Task: estimate the LDA result for layered hexagonal (held flat) AlN with Mg on 16.7% of the cation sites and Ti on 16.7% of the cation sites (clamped to the wurtzite phase's (0001) plane at +2% biaxial strain, one quasi-random Al32Mg8Ti8N48 cell) (remark: not checked against measurements).
Answer: total energy relative to the wurtzite-structure film 85.8 meV per formula unit

Task: estimate the r2SCAN+rVV10 result for Si-doped layered hexagonal Al0.75Sc0.25N with charge-compensating cation vacancies (Si on 6.25%, vacancies on 2.08% of cation sites), layers held flat (clamped to the wurtzite phase's (0001) plane at +1% biaxial strain, one quasi-random Al32Sc12Si3N48 cell) (remark: not checked against measurements).
Answer: total energy relative to the wurtzite-structure film 224.9 meV per formula unit

Task: estimate the HSE06 on r2SCAN+rVV10 geometries result for layered hexagonal phase of AlN containing calcium at 16.7% and hafnium at 16.7% of the cation sites, constrained to stay flat (clamped to the wurtzite phase's (0001) plane at +1% biaxial strain, one quasi-random Al32Ca8Hf8N48 cell) (remark: not checked against measurements).
Answer: total energy relative to the wurtzite-structure film 257.6 meV per formula unit

Q: What does r2SCAN+rVV10 give for yttrium-doped Al0.67Sc0.33N, hexagonal BN-like polymorph with planarity enforced, 16.7% cation-site doping (clamped to the wurtzite phase's (0001) plane at +3% biaxial strain, one quasi-random Al24Sc16Y8N48 cell) (remark: not checked against measurements)?
A: The total energy relative to the wurtzite-structure film is 65.9 meV per formula unit.

Task: estimate the PBEsol result for Zr-doped layered hexagonal Al0.75Sc0.25N with charge-compensating cation vacancies (Zr on 6.25%, vacancies on 2.08% of cation sites), layers held flat (clamped to the wurtzite phase's (0001) plane at +1% biaxial strain, one quasi-random Al32Sc12Zr3N48 cell) (remark: not checked against measurements).
Answer: total energy relative to the wurtzite-structure film 109.9 meV per formula unit

Task: estimate the PBEsol result for layered hexagonal phase of GaN containing magnesium at 16.7% and hafnium at 16.7% of the cation sites, constrained to stay flat (clamped to the wurtzite phase's (0001) plane at +2% biaxial strain, one quasi-random Ga32Mg8Hf8N48 cell) (remark: not checked against measurements).
Answer: total energy relative to the wurtzite-structure film 230.1 meV per formula unit

Q: What does PBEsol give for layered hexagonal (held flat) GaN with In on 16.7% of the cation sites (clamped to the wurtzite phase's (0001) plane at 0% biaxial strain, one quasi-random Ga40In8N48 cell) (remark: not checked against measurements)?
A: The total energy relative to the wurtzite-structure film is 527.0 meV per formula unit.

Q: What does r2SCAN+rVV10 give for layered hexagonal phase of GaN containing zinc at 8.33% and titanium at 8.33% of the cation sites, constrained to stay flat (clamped to the wurtzite phase's (0001) plane at 0% biaxial strain, one quasi-random Ga40Zn4Ti4N48 cell) (remark: not checked against measurements)?
A: The total energy relative to the wurtzite-structure film is 466.4 meV per formula unit.